r2SCAN+rVV10 predicts that Sr_Mg in Ca₂MgRuO₆ (calcium magnesium ruthenium oxide) in C2/m, no. 12 (1/4 substitution) (remark: doubtful: it includes the strain energy of another functional's geometry) has a substitutional energy of 1.64 eV. PET-OMat-S (machine-learned potential) predicts that CoAl6Ge2 in P-62m has a volume per atom of 16.1 Å³/atom. HSE predicts that N_O (site 3 of 4) in TiSi₃O₈ in P3, no. 143 (1/24 substitution) (remark: doubtful: it includes the strain energy of another functional's geometry) has a substitutional energy of 5.54 eV. r²SCAN predicts that AgCuTeO (100) in P4/nmm, no. 129 (3.8-Å-thick slab) (remark: doubtful) has a DOS within ~0.2 eV of EF of 0.316 states/eV per atom.